Cd5Zn3S7Se in P3m1, neutral Se antisite on the S site (Se_S) (site 7 of 7), 48 atoms per supercell by r²SCAN+D4 -> calculated width of the largest electronic gap close to E_F 1.215 eV, calculated energy separation between the highest filled and lowest empty states 1.215 eV
CoPt3 in P4/mmm, (110)-oriented surface, film thickness 7.7 Å by DFT-r2SCAN -> electron spin polarization in an energy window around E_F -23.49 %, maximum site-projected spin moment 2.266 Bohr magnetons